When Ba3Sc2S6 (I4/mmm) (on the lattice of Ba3Lu2S6) is calculated with GGA-PBEsol (remark: doubtful), the average high-frequency dielectric constant is 5.815 and the orientationally averaged refractive index in the long-wavelength limit is 2.411.
We ran DFT-LDA on Na2TlPS4 (I-42m) and found that its average high-frequency dielectric constant is 5.124, its orientationally averaged refractive index in the long-wavelength limit is 2.264 and its linear birefringence (e-ray index minus o-ray index) is 0.140.
We ran PBEsol+D3(BJ) on CdZn3SeTe3 (Amm2) (remark: doubtful) and found that its average high-frequency dielectric constant is 8.681 and its orientationally averaged refractive index in the long-wavelength limit is 2.946.
When SrBiS2Cl (C2/m) is calculated with r2SCAN+D4, the average high-frequency dielectric constant is 5.034 and the orientationally averaged refractive index in the long-wavelength limit is 2.244.
When Cs3Br2Cl (Cmcm) is calculated with r²SCAN, the average high-frequency dielectric constant is 2.421 and the orientationally averaged refractive index in the long-wavelength limit is 1.556.
We ran GGA-PBEsol on Fr3Cs3H2F4 (C2/m) and found that its average high-frequency dielectric constant is 2.808 and its orientationally averaged refractive index in the long-wavelength limit is 1.676.
We ran r²SCAN on Ba4Sr2ZrO8 (I4/mmm) and found that its average high-frequency dielectric constant is 3.586, its orientationally averaged refractive index in the long-wavelength limit is 1.894 and its linear birefringence (e-ray index minus o-ray index) is 0.002.
When ordered Al0.8Ga0.2N (Immm) (-1.2% biaxial strain in the (001) plane) is calculated with HLE16, the average high-frequency dielectric constant is 5.188 and the orientationally averaged refractive index in the long-wavelength limit is 2.278.
We ran r²SCAN on ordered K0.5Rb0.5AgO2 (Amm2) and found that its average high-frequency dielectric constant is 3.860 and its orientationally averaged refractive index in the long-wavelength limit is 1.965.
When CsVOBr3Cl (P1) is calculated with r²SCAN (remark: doubtful), the average high-frequency dielectric constant is 3.856 and the orientationally averaged refractive index in the long-wavelength limit is 1.964.
We ran GGA-PBEsol on Cs3TlF4 (R3m) and found that its average high-frequency dielectric constant is 2.720, its orientationally averaged refractive index in the long-wavelength limit is 1.649 and its linear birefringence (e-ray index minus o-ray index) is 0.011.
We ran r²SCAN on ordered InP0.6As0.4 (C2) (remark: doubtful) and found that its average high-frequency dielectric constant is 10.88 and its orientationally averaged refractive index in the long-wavelength limit is 3.299.